DFT results

Formula & Space group & Method & ΔHf [eV/atom] \\
\hline
FeCoNi2 & Cm & MACE-MPA-0 (machine-learned potential) & -0.02 \\